Calculations on the (001) face of platinum silver phosphide Pt5AgP (P4/mmm) with DFT-r2SCAN yield a WF of 5.49 eV.
With RPBE, we obtain for the (0001) surface of Mg2Pt2BiSb (R3m) an adsorption energy of atomic hydrogen at the GGA-RPBE level of -0.18 eV, an E_ads of CH3 (RPBE) of 1.01 eV and a difference in adsorption energy (H minus CH3) calculated with the RPBE functional of -1.19 eV.
Calculations on HfSiS (P4/nmm) with r²SCAN+rVV10 yield a net magnetization of 0.00 Bohr magnetons per atom.
Calculations on rosiaite-type SrSb2O6 with DFT-r2SCAN yield a ρ of 5.42 g/cm^3, a signed distance to the hull of all other phases (positive above) of -104 meV per atom and a crystal binding energy relative to isolated atoms of 4.74 eV/atom.
With VASP (LDA), we obtain for the Zn recoil in GaSb an activation energy E_a for return to the lattice site of 0.0638 eV and a defect-pair relaxation volume V_rel of -9.59 Å3.
With DFT-r2SCAN, we obtain for TbTh2Al6 (P6/mmm) a heat of formation of -0.50 eV/atom.
Calculations on CaThAsI3 (P21/m) with r²SCAN+rVV10 yield a heat of formation of -1.56 eV/atom.
Calculations on Li3OI (Cmcm) with r²SCAN+D4 yield a calculated band gap E_g of 3.60 eV.
Calculations on the (11-20) face of zinc aluminum iridium oxide ZnAl2Ir2O7 (R3m) with DFT-r2SCAN yield a surface energy σ of 2.08 J/m2.
Calculations on Y3Cu4Si4 (Immm) with DFT-r2SCAN yield a heat of formation of -0.68 eV/atom.
Calculations on MoS2 incorporating 25% WS2 and 10^20.6 tantalum atoms per cm³, grown at 1100 °C with anion share 0.6 under a hydrogen pressure of 10^−4 bar and subsequently heat-treated at 675 °C with our DFT code (r²SCAN) (remark: hydrogen from H2 or its compound with the anion, whichever gives it the lower chemical potential) yield a log10 hole carrier concentration (cm-3) of 20.60, a log10 of the solid solubility limit in atoms/cm³ of 20.86 and a chemical-potential supersaturation of -0.196 eV.
With DFT-PBEsol, we obtain for WC on 1.4 nm HfO2 and 0.7 nm SiO2, oxygen plane with 3 N a W_sep of 6.99 J/m2.